DFT results

formula & case & method & remark & reverse H/D kinetic isotope effect at 125 °C & reverse H/D kinetic isotope effect at 400 °C \\
\hline
a regular O atom near the interface of amorphous HfO2 on amorphous InGaZnO4 & 0.8 Å into the amorphous HfO2 from interface 1, total charge +1, reaction: O-H → H on another O, sought towards the channel's middle & r²SCAN + harmonic transition-state theory & one path at one site in one model; the products have a lower arrangement; only H's modes are counted; no tunnelling; not checked against measurements & 3.7 & 2.3 \\
a Si dangling bond (backed by two Ge and one O) near the interface of HfO2/SiO2 on Si0.75Ge0.25(001) strained to Si & 0.4 Å into the Si0.75Ge0.25 from interface 4, the lower (001) face of Si0.75Ge0.25 against SiO2, total charge -1, reaction: Si-H + H in a bond of the channel → bare Si + H2 & r²SCAN + harmonic transition-state theory & one path at one site in one model; the bonds that change differ from those named; an end point may not be fully relaxed; the products have a lower arrangement; only H's modes are counted; no tunnelling; the same calculation in HSE06 missed its lab check & 3.3 & 2.5 \\
threefold-coordinated C atom with one dangling bond and three Si neighbours, near the interface between SiO2 and the polar (0001) and (000-1) faces of 4H-SiC (model no. 4) & 0.8 Å into the 4H-SiC from interface 2, the C face, (000-1), of 4H-SiC against SiO2, total charge 0, reaction: C• + H2 → C-H + H & r²SCAN + harmonic transition-state theory & one path at one site in one model; the products have a lower arrangement; only H's modes are counted; no tunnelling; the same calculation in HSE06 missed its lab check & 2.5 & 1.9 \\
a Ge dangling bond (backed by two Ge and one O) near the interface of GeO2 on Ge(001) & 0.9 Å into the Ge from interface 1, total charge 0, reaction: Ge-H + H′2 → Ge-H′ + HH′ & r²SCAN + harmonic transition-state theory & one path at one site in one model; an end point may not be fully relaxed; more than one step, with one saddle converged; the path dips below its end; only H's modes are counted; no tunnelling; not checked against measurements & 2.7 & 2.3 \\